Calculated properties

aminated monoclinic HfO2(001), with 3.8 bridging NH2 and 3.8 bridging OH per nm², after adding 3.8 HF per nm², one impact of a neutral 25 eV Ar atom, 0° off-normal, 0 K slab, initial line of flight 0.12 Å from F (0.3 Å above z = 0) and 1.94 Å from Hf (0.8 Å below), depth z positive into the slab from the outermost host atom by r2SCAN molecular dynamics (remark: one trajectory, not a mean) => depth of the projectile (at 70 fs) -0.69 Å, depth of the projectile (at 110.5 fs) -1.19 Å, depth of the projectile (at 160 fs) -2.37 Å, depth of the projectile (at 184 fs) -2.98 Å, depth of the projectile (at 206.5 fs) -3.56 Å, depth of the projectile (at 251.5 fs) -4.73 Å